## Li2RbPS4 (I-42m)
PBEsol results
static dielectric constant: 7.5

## rock-salt barium selenide (Fm-3m)
PBEsol results
bulk modulus: 40 GPa
measured: bulk modulus 41.5 GPa

## monoclinic ordered YAl0.5Ga0.5O3 (P2_1/c)
r2SCAN results
electron effective mass: 0.51 electron masses

## scheelite-type strontium molybdate
HSE06 results
computed smallest direct gap: 5.258 eV

## Fr2AgScBr2Cl4 (I4/mmm)
r2SCAN results
static dielectric constant: 9.6

## orthorhombic TaCo5 (Cmmm)
PBEsol results
volume: 11.3 Å³ per atom

## orthorhombic InGa3NP2As (Pmm2)
HSE03 results
computed band gap: 0.40 eV

## monoclinic SrBiBS4 (C2/m), -1.2% (100) biaxial strain
MACE-MPA-0 (machine-learned potential) results
volume: 23.7 Å³ per atom

## orthorhombic Hf2RuN3 (Immm)
LDA results
density of states within about 0.2 eV of the Fermi level: 0.248 states/eV per atom

## tetragonal CsBe4P3 (P4/mmm), uniaxial strain ∥ [100]: +2%
MACE-MPA-0 (machine-learned potential) results
volume: 17.2 Å³ per atom

## cubic Mg2NiCu (Fm-3m)
EAM (force field) results
elastic constant C11: 74.62 GPa
elastic constant C12: 82.81 GPa
elastic constant C44: 50.46 GPa

## orthorhombic ordered HgPbTe1.5Se0.5 (Fmm2)
r2SCAN results
remark: doubtful: the gap is so narrow that the bands may be inverted
electron effective mass: 0.22 electron masses

## tetragonal Ag2HgGeSe4 (I-42m)
PBEsol results
formation energy: -0.02 eV per atom

## hexagonal lithium zinc arsenide (LiZnAs) (P6_3mc)
PBEsol results
hole mass (harmonic mean over directions): 0.149 m_e
shear modulus (Hill average): 37.49 GPa
Young's modulus (Hill average): 93.78 GPa
elastic constant C11: 120.5 GPa
elastic constant C12: 57.32 GPa

## rhombohedral In6GaSb7 (R3m)
r2SCAN results
density: 5.566 g/cm³
mean distance to the nearest neighbour: 2.798 Å
lattice constant a: 4.596 Å
lattice constant c: 78.83 Å
mean distance from the Sb site to its 4 nearest neighbours: 2.815 Å

## tetragonal ordered FrNaTe0.75Se0.25 (I4mm)
PBEsol results
static dielectric constant: 9.7

## monoclinic Al3Bi2SbO6 (C2/m)
PBEsol results
density of states within about 0.4 eV of the Fermi level: 0.143 states/eV per atom
highest zone-centre vibration of the computed cell: 595.6 cm⁻¹
energy of mixing from AlBiO2 and AlSbO2 in the C2/m structure: -0.472 meV/atom

## Mn2AlGe (I4mm), +1% uniaxial strain along [110]
SevenNet-l3i5 (machine-learned potential) results
volume: 14.2 Å³ per atom

## monoclinic ordered GeS0.5Te0.5Se (Cm)
rVV10 results
remark: doubtful: the gap is so narrow that the bands may be inverted
hole mass (harmonic mean over directions): 1.470 m_e

## Ca2PAt (R-3m)
r2SCAN results
mean electronic relative permittivity: 5.749
long-wavelength refractive index (mean over directions): 2.398
birefringence (extraordinary less ordinary index): -0.041

## FeGa2Si (P63/mmc), -2.4% biaxial strain in the (0001) plane
r2SCAN results
strain normal to the (0001) plane: 1.391 %

## orthorhombic LaMn2Ge2N (Cmmm)
HSE06 results
magnetic moment: 0.00 μB per atom

## BaCa2S3 (Immm)
MS1 results
formation energy: -2.17 eV per atom

## WMnCrAl (F-43m)
MACE-MPA-0 (machine-learned potential) results
formation energy: -0.12 eV per atom